Computed values

Formula; System; Method; Remark; Infrared intensity (per cell, field normal to the surface) [km/mol]
SiO2(101) (α-cristobalite, 4.9 single silanols/nm²); "band of the O-H stretch of hydrogen-bonded OH bonded to Si (the higher in wavenumber of 2 such; one mode per cell) at the reacting site after the step O-Ru(C5H5)(CO)2* + H2O → O-Ru(OH)(CO)2* + CpH (earlier: RuCpEt(CO)2 binds at O-H and loses Et as C2H6), 1.6 nm² cell"; DFT (PBEsol); "not checked against measurements; the product may have lower forms"; 0.0